DFT results

Task: estimate the r²SCAN ΔSCF on r²SCAN+rVV10 geometries result for a Hf atom (in C16H41HfN4, which has no bond to the surface; bonded to 4 N) of reacted Hf(NEt2)4 (turned into C16H41HfN4 (with H from the slab, with no bond to the surface)) on Ru(0001), with a full layer of H in fcc hollows (coverage 0.63 per nm²) (remark: its lab check passed, but had no case like this; its calibration, in a metal, may not carry over; other products may be lower; a charge-transfer final state, so the main line may lie higher; less sure for a transition metal in a compound).
Answer: Hf 4f7/2 BE (vs. E$_{F}$, one-point calibration to experiment) 16.07 eV